Calculated properties

Calculations on SiC [#173] (start: r²SCAN, carriers: holes) with G0W0@r²SCAN, with spin-orbit coupling where it matters, averaged at 300 K, over all directions yield an average hole effective mass (G0W0) of 1.10 m_0. When SiC (phase not stated) is measured, the hole mass is 1 m_e (mean value).